According to PET-MAD-S 1.6 (machine-learned potential), trigonal LiRbGeF$_6$ in P312 has a mean atomic volume of 15.4 Å3/atom.
According to PET-OMAD-S (machine-learned potential), rhombohedral Zn$_5$Sn$_2$S$_7$ in R3m has a formation energy per atom of -0.63 eV/atom.
At the PBEsol+DMFT level, CuAs2PtO6 in R3 shows a maximum PM-phase persistent d-shell moment of 0.909 μB and a largest instantaneous d-shell magnetic moment of 0.975 μB.
Experiment gives S (fibrous pseudo-hexagonal, low-pressure form) a density of 2.01 g/cm³. At the r2SCAN+D3(BJ) level, tetragonal S (elemental sulfur) in I4/mmm shows a crystal density of 2.389 g/cm3, an average nearest-neighbor distance ⟨d$_{NN}$⟩ of 1.878 angstrom, a cell length a of 3.045 angstrom, a length of lattice vector c of 9.612 angstrom and an average distance from the S site to its first coordination shell of 1.878 angstrom.
At the SOGGA level, orthorhombic BiCu$_2$LaO$_2$Te$_2$ in Cmm2 (Cmm2-ordered) (remark: doubtful: it includes the strain energy of another functional's geometry) shows a ΔE relative to the P4mm configuration of -4.196 meV atom⁻¹.
At the GGA-PBEsol level, tetragonal PdPtCo$_2$ in P4/mmm (AFM, alternating (100) planes) shows a crystal density of 13.66 g/cm3 and an average nearest-neighbor distance ⟨d$_{NN}$⟩ of 2.599 angstrom.
According to HSE06 hybrid DFT, rhombohedral Ga$_4$BP$_5$ in R3m (under 6 GPa) has a calculated direct gap E$_g$,dir of 1.533 eV and a hole conductivity effective mass (directional harmonic mean) of 0.246 m0.
According to GGA-PBEsol, tetragonal FeSbO$_4$ (ferric antimonate) in I4$_1$md ((001) plane strained biaxially by +2.4%) has a mean atomic volume of 11.4 Å3/atom.